DFT results

Compound	Case	Functional	Remark	Average oxygen K-edge X-ray absorption threshold of 32 sites, taken where the cross section reaches 0.25 Mb with 1 eV broadening and calibration against the measured peak of ZnO [eV]	Lowest site-resolved O K-edge NEXAFS onset (32 sites, threshold of 0.25 Mb, spectra broadened by 1 eV and calibrated to the experimental peak of ZnO) [eV]	Onset energy E_onset of the O K absorption edge at 0.25 Mb (largest of 32 site values, 1 eV broadening, calibrated against the measured ZnO peak) [eV]	1σ width of the distribution of O K-edge absorption onset energies over 32 sites [eV]	O K-edge absorption onset averaged over the 4 sites bonded to 2 In and 1 Ga (0.25 Mb threshold, 1 eV broadening, calibrated to the measured ZnO peak) [eV]	O K-edge onset for O bonded to 2 In + 1 Ga + 1 Zn (σ = 0.25 Mb, 1 eV broadening, calibrated to expt. ZnO peak, avg. of 3 sites) [eV]
low-density non-crystalline InGaZnO₄ (mass density 5.53 g/cm³)	random O atom, non-defective	r²SCAN with half a core hole	such values missed their lab check; a learned potential made the glass	531.92	531.24	532.79	0.47	531.79	532.03